[harmonic transition-state theory on rev-vdW-DF2] the reaction CH3C(O)2CHC(CH2)O* → CH3C(O)2CHC(CH)O* + H* on Ir(100) (remark: this method missed its lab check on barriers): log₁₀ of the forward rate constant kf (s⁻¹) at 200 °C = 7.6, log₁₀ of the forward rate constant kf (s⁻¹) at 300 °C = 8.6, log₁₀ of the forward rate constant kf (s⁻¹) at 400 °C = 9.3, log10 of the reverse rate coefficient in s⁻¹ per surface site at 300 °C, for unit coverages of the reacting species = 7.0